Computed values

| Compound | Space group | System | Functional | Remark | Substitution energy E_sub [eV] |
|---|---|---|---|---|---|
| Li2Sn5 | P4/mbm, no. 127 | Ga incorporated on the Li sublattice, 1 in 8 | PBEsol | doubtful | 1.0 |